orthorhombic C₃H₈MnN₂O₆ (Pna2₁, no. 33) by r²SCAN+U+rVV10 → theoretical direct gap Eg^dir 3.78 eV
monoclinic AlCuGe₂S₆ (C2/c, no. 15) by r²SCAN with spin–orbit coupling → hole-band spin splitting 0.00 meV, coefficient α of the SOC-induced valence-band spin splitting 0.00 eV Å, conduction-band spin splitting 0.00 meV, conduction-band spin-splitting coefficient α 0.00 eV Å
monoclinic BiLuCl₆ (C2, no. 5) by r²SCAN+rVV10 → DOS effective mass m*_DOS (holes) 7.4 m0, 300 K effective density of valence-band states NV 5.1e+20 cm^-3, VB1–VB2 splitting 0.37 eV
trigonal RaTlIO₆ (P312, no. 149) by HSE → theoretical direct gap Eg^dir 3.14 eV, theoretical band gap in the presence of spin-orbit coupling 3.08 eV, theoretical direct gap Eg,dir with spin-orbit coupling included 3.12 eV